Sn7Os3 (Im-3m)
functional: r2SCAN
perceptual lightness L*: 68
CIE a*: 0.00
CIE 1976 b* coordinate: -12
C*ab: 12

SnMnF4 (C2)
functional: HSE06
calculated lowest direct bandgap: 4.61 eV
calculated energy gap including spin-orbit interaction: 4.53 eV

Zn5Pt5Sr2 (Pmmm)
functional: r2SCAN
ħω_p: 4.46 eV
RMS Fermi velocity: 6.85 ×10⁵ m/s
ρλ: 18.6 ×10⁻¹⁶ Ω m²
lowest free-carrier plasma energy: 3.28 eV
maximum plasma frequency: 5.97 eV
resistivity scaling figure of merit ρλ for the best axis: 11.5 ×10⁻¹⁶ Ω m²

Ti4AuN2S (P-6m2)
functional: r2SCAN
K0: 190 GPa

C9H15CoNO7P2 (Cc)
functional: r²SCAN+rVV10
calculated bandgap: 1.93 eV

ZnAuSc (Immm)
functional: r2SCAN
width of the hyperbolic frequency range: 0.00 eV
average interband ε₂ between 800 and 2500 nm: 37

AlIr2YLa (Imm2)
functional: r2SCAN
cell volume per atom: 21.3 A^3/atom

AuMnCr2N (Pmm2)
functional: r2SCAN
electronic density of states N(EF) with SO coupling: 0.26 per eV per atom

BiSn4In (C2/m)
functional: r2SCAN
number of electrons in occupied 5s states per In atom: 1.4
EF-referenced center of mass of the occupied In 5s partial DOS: -4.59 eV
number of electrons in occupied 5p states per In atom: 1.7
EF-referenced center of mass of the occupied In 5p partial DOS: -4.49 eV
number of electrons in occupied 5s states per Sn atom: 1.7
EF-referenced center of mass of the occupied Sn 5s partial DOS: -6.50 eV

MgZnS2 (Pna21)
functional: r2SCAN
Bader partial charge averaged over Mg sites: 1.68 e
Bader partial charge averaged over Zn sites: 0.97 e
Bader partial charge averaged over S sites: -1.32 e

GaPt8Sr3 (R3m)
functional: r2SCAN
ΔEf: -0.80 eV atom⁻¹

ZrNi2K2S4 (P-1)
functional: r2SCAN
m*_DOS (electrons): 0.74 m₀
Nc at 300 K: 1.6e+19 cm^-3
separation between the lowest conduction band and the next one of the same spin: 0.18 eV
effective mass of a hole (m*h): 0.79 m₀
density-of-states mass md* for holes: 2.4 m₀
VB effective density of states at 300 K: 9.5e+19 cm^-3